Calculated properties

1. Sc5Sn3 in P63/mcm: LDA (VWN) near-Fermi-level density of states (DOS, window half-width ≈ 0.4 eV) 0.806 states/eV per atom
2. PdNi5 in R32, spins ferromagnetic: PBE (remark: doubtful: the average over energy may be far from the value at the Fermi level itself, and can even change the other way) near-Fermi-level density of states (DOS, window half-width ≈ 0.4 eV) 1.689 states/eV per atom
3. Pt7Ge2Si2 in P3m1: AM05 near-Fermi-level density of states (DOS, window half-width ≈ 0.4 eV) 0.257 states/eV per atom
4. Mo2ZrVSe8 in P-3m1, on the lattice of Hf2ZrVSe8: rVV10 near-Fermi-level density of states (DOS, window half-width ≈ 0.4 eV) 0.776 states/eV per atom, spin polarization ratio near the Fermi energy 26.46 %, maximum site-projected spin moment 1.333 μ_B
5. TiTa3Co8 in P3m1, +0.75% uniaxial strain along [0001]: LDA near-Fermi-level density of states (DOS, window half-width ≈ 0.4 eV) 1.392 states/eV per atom, strain energy 0.673 meV/atom, longitudinal stress in uniaxial tension (+) or compression (−) 2.764 GPa
6. TaMn6Al3As3 in P-6m2, -1.2% biaxial strain in the (0001) plane: PBEsol near-Fermi-level density of states (DOS, window half-width ≈ 0.4 eV) 0.719 states/eV per atom, spin polarization ratio near the Fermi energy 11.93 %, maximum site-projected spin moment 1.897 μ_B, strain energy 5.263 meV/atom, mean in-plane stress σ∥ (positive = tensile) -5.066 GPa
7. Y2Al2GeSi in C2/m: PBE near-Fermi-level density of states (DOS, window half-width ≈ 0.4 eV) 0.315 states/eV per atom
8. IrPt2Ni5Si8 in Pm: LDA near-Fermi-level density of states (DOS, window half-width ≈ 0.4 eV) 0.264 states/eV per atom